DFT results

When La2BeO4 in Pnma, #62 is calculated with PBE0, the band gap by PBE0 is 5.94 eV.
When lithium titanyl phosphate in Pnma, #62 is calculated with PBE0, the band gap by PBE0 is 5.88 eV.
We ran PBE0 on ilmenite-type zinc metasilicate and found that its band gap by PBE0 is 6.70 eV.